Simulation summary

1. HfNbCN [R3m]: RPBE near-Fermi-level density of states (DOS, window half-width ≈ 0.2 eV) 0.346 states/eV per atom, average Fermi velocity 6.378 10⁵ m/s
2. Lu<sub>2</sub>FeCo<sub>3</sub> [P6<sub>3</sub>/mmc, No. 194]: GGA-PBE unit-cell parameter a 5.085 Å, unit-cell edge length c 7.980 Å
3. ordered MoS<sub>0.25</sub>Se<sub>1.75</sub> [Pm, No. 6], +2.4% strain applied along the [100] axis: GFN1-xTB (tight binding) (remark: doubtful: it relaxed to a cell whose proportions differ from the given one's by over 8%) calculated min. direct gap 0.995 eV
4. ordered Ge<sub>0.375</sub>Si<sub>0.625</sub> [Cm, No. 8], +1.5% strain applied along the [100] axis: GGA-PBEsol maximum distance from Si to its first-shell neighbors 2.422 Å, average transverse strain -0.265 %
5. CsYCdN2 [P-4m2]: PET-MAD-S 1.6 (machine-learned potential) heat of formation -0.5 eV per atom
6. ordered GaSe<sub>0.5</sub>S<sub>0.5</sub>, 2D form: GGA-PBEsol E<sub>vac</sub> − E<sub>VBM</sub> 6.0 eV
7. MoVS<sub>4</sub> [P-6m2, No. 187], under biaxial strain of +0.5% in the (0001) plane: PBE+D3(BJ) near-Fermi-level density of states (DOS, window half-width ≈ 0.2 eV) 0.298 states/eV per atom, spin polarization near the Fermi level -41.63 %, largest on-site spin moment 0.695 Bohr magnetons
8. Mn2Se3 [R-3c], on the lattice of Mn2S3: GGA-PBEsol calculated bandgap 0.0 eV
9. CaF2-type NiSi<sub>2</sub>, under biaxial strain of +3% in the (001) plane, other dimensions fixed: GFN1-xTB (tight binding) (remark: without LO-TO splitting) highest-frequency Γ mode without LO–TO splitting 160 1/cm
10. InB3N4 [Pmm2]: PBE+D3(BJ) heat of formation -0.1 eV per atom
11. TaMo2CN2 [Cm], +0.8% biaxial strain in the (100) plane: PET-OMat-S (machine-learned potential) average volume per atom 11 Å³/atom
12. B8N7P [Pm], +0.8% uniaxial strain along [010]: GGA-PBEsol average volume per atom 7 Å³/atom